DFT results

[DFT-PBEsol] ordered Cd₀.₈Zn₀.₂S₀.₆Se₀.₄ (Imm2): directional harmonic mean hole mass ⟨1/mh*⟩⁻¹ = 0.250 m0, shear modulus (VRH average) = 18.80 GPa, VRH Young's modulus = 51.04 GPa, isotropic Poisson ratio (VRH) = 0.358, longitudinal sound speed in the polycrystalline material = 4.058 km s⁻¹